Simulation summary

* amorphous HfO2 with 6.7 OH per nm², reaction O-H* + ZrCp(NMe2)3 → O-Zr(C5H5)(NMe2)2* + HNMe2 (ZrCp(NMe2)3 = (cyclopentadienyl)tris(dimethylamido)zirconium) at a full inhibitor layer of (dimethylamino)trimethylsilane (bound by SiMe3(NMe2) + H* → SiC3H9* + C2H7N; 2.5 per nm²), less one molecule per cell,, 1.19 nm² cell: HSE06-D3(BJ)//r²SCAN+rVV10 (remark: not checked against measurements; a higher saddle may lie on the way; an unconfirmed saddle; one patch of a glass that a learned potential made) ΔETS (vs. separated reactants) -0.67 eV, activation barrier relative to the adsorbed state 0.64 eV